Si vacancy with 2 N in place of 2 C beside it near the interface of SiO2 on the polar faces of 4H-SiC, 3.2 Å deep in 4H-SiC, interface 1, Si-face (0001) 4H-SiC/SiO2 by r2SCAN (remark: one site in one model; not checked against measurements) → passivation reaction energy (negative if exothermic) exchanging atoms with N2 molecules and graphite (Fermi level at mid-gap of 4H-SiC) -6.18 eV